Calculated properties

Calculations on SnFe2PbO6 in R3 (-2.4% uniaxial deformation along [0001], cell otherwise fixed) with PBEsol yield a theoretical bandgap energy of 0.32 eV.
With PBE, we obtain for LaScTa2O8 in Cm (+1.5% uniaxial strain along [001]) a theoretical bandgap energy of 3.43 eV.
Calculations on AgAlTe2O8 in P2/c with PBEsol yield a theoretical bandgap energy of 0.00 eV.
Calculations on InGa4As5 in I-4 with WC yield a theoretical bandgap energy of 0.15 eV. Experimentally, Ga0.8In0.2As (alloy, F-43m) has a band gap of 1.13 eV (film, 300 K, direct; epitaxial single crystal on (100) GaAs, n = 1e17-1e18 cm-3, electroreflectance).